Within HSE06+D3(BJ), phosphorus mononitride (PN) in C2/m, No. 12 is found to have a volume of 19.4 Å³ per atom.